Calculated properties

Sr4SbTe2Cl in I4/mmm by GGA-PBEsol → calculated smallest direct gap 0.969 eV
SrPbF6 in R-3m by RS-DDH → calculated smallest direct gap 7.520 eV
LaCO in C2/m by HSE06 hybrid DFT → calculated smallest direct gap 4.499 eV
KNaLi2Be4P4 in C2/m by HSE06 hybrid DFT → calculated smallest direct gap 2.193 eV
AgAcPH in P4/nmm, +3.6% shear strain between [100] and [001] by HSE06 hybrid DFT → calculated smallest direct gap 0.619 eV
GaAlPSb in Pmm2 by MS2 → calculated smallest direct gap 0.743 eV
Ga2S3 in Imm2, +1% biaxial strain in the (001) plane, other dimensions held by PBEsol+D3 → calculated smallest direct gap 1.414 eV; vs experiment: unstrained Ga2S3 (α, monoclinic, Cc): optical gap = 3.44 eV
Cu2ZnSiS4 in Pc, +2% uniaxial strain along [100], other dimensions held by HSE06 hybrid DFT → calculated smallest direct gap 2.914 eV, energy relative to the unstrained cell 3.491 meV/atom, uniaxial stress, positive in tension 3.009 GPa; vs experiment: unstrained Cu2ZnSiS4 (wurtz-stannite, Pmn21): smallest direct gap = 3.32 eV (300 K)
ScHfTaO6 in P42nm, +1.5% uniaxial strain along [100] by evGW0@r²SCAN → calculated smallest direct gap 5.615 eV
YInTe2 in R-3m by r²SCAN0 → calculated smallest direct gap 2.168 eV
LaGaO3 in P6_3/mmc by r2SCAN meta-GGA → calculated smallest direct gap 3.216 eV; vs experiment: LaGaO3 (orthorhombic perovskite, Pnma): band gap = 4.4 eV
Al2PSb in R3m, pressure: 2 GPa by HSE06 hybrid DFT → calculated smallest direct gap 1.153 eV
LiLa2AuO2Se2 in P-4m2 by MVS → calculated smallest direct gap 2.249 eV
RbPtO6I in P312, +1.6% equibiaxial strain in (11-20), other strain components zero by vdW-DF → calculated smallest direct gap 0.998 eV
HgZn4SSe4 in I-4m2 by HSE06 hybrid DFT → calculated smallest direct gap 1.637 eV
CsSnH2Br in Cm by HSE06 hybrid DFT → calculated smallest direct gap 2.914 eV, hole mass (harmonic mean over directions) 0.792 m_e, shear modulus (Hill average) 3.57 GPa, Young's modulus (Hill average) 9.42 GPa, Poisson's ratio (Hill average) 0.318, longitudinal speed of sound in a polycrystal 1.929 km/s
AlNbO4 in Cmmm, +2% biaxial strain in the (100) plane, other dimensions held by HSE06 hybrid DFT → calculated smallest direct gap 3.153 eV, energy relative to the unstrained cell 14.56 meV/atom, mean in-plane stress, positive in tension 11.41 GPa
Pb3SeTe2 in Immm, +2% biaxial strain in the (001) plane by HSE06 hybrid DFT → calculated smallest direct gap 1.015 eV, energy relative to the unstrained cell 6.797 meV/atom, mean in-plane stress, positive in tension 1.606 GPa
β-MoSi2 in P6_222, [1-100]–[0001] shear strain: +3.6% by HSE06 hybrid DFT → calculated smallest direct gap 1.099 eV, energy relative to the unstrained cell 8.774 meV/atom, shear stress 5.926 GPa
B4NPAs2 in Pm by HSE06 hybrid DFT → calculated smallest direct gap 0.937 eV, hole mass (harmonic mean over directions) 0.299 m_e
CdSnS2 in C2/m, +2.4% biaxial strain in the (001) plane, other dimensions held by GW (G0W0 from r²SCAN) → calculated smallest direct gap 1.164 eV
LiTiIrSn in F-43m, on the lattice of LiHfIrSn by B3PW91 → calculated smallest direct gap 2.462 eV
Pb2GeSi7 in Imm2 by HSE06 hybrid DFT (remark: doubtful) → calculated smallest direct gap 0.252 eV
Cs2Rb2BeAsP in R3m, (0001) in-plane biaxial strain of +2.25% by HSE06 hybrid DFT → calculated smallest direct gap 1.520 eV
Hf3TiO8 in P-43m by TM → calculated smallest direct gap 3.545 eV
Cd3AsBr2Cl in Pm by HSE06 hybrid DFT → calculated smallest direct gap 1.674 eV
In2STe2 in I4_1md by HSE06 hybrid DFT → calculated smallest direct gap 1.856 eV
Sc2O2Se in P-3m1 by HSE06 hybrid DFT → calculated smallest direct gap 2.973 eV
InAlPAs in P3m1, pressure: 3 GPa by DD-r²SCANH → calculated smallest direct gap 2.422 eV
Bi2WO6 in Aea2, uniaxial strain ε = -0.75% along [010] by CAM-B3LYP → calculated smallest direct gap 6.235 eV
Li2O in Pnma, (001) in-plane biaxial strain of -2.4% by GGA-PBEsol → calculated smallest direct gap 5.929 eV
rhombohedral KNbO3 in R3m by r²SCAN0 → calculated smallest direct gap 5.766 eV